Simulation summary

1. Mg4STe3 in Pmn21: DFT-HSE06 calculated widest gap near the Fermi level 3.271 eV, calculated gap between filled and empty levels 3.271 eV
2. orthorhombic ZrAsS (100) in Immm, #71, 7.2 Å thick film: DFT-HSE06 density of states within about 0.2 eV of the Fermi level 0.179 states/eV per atom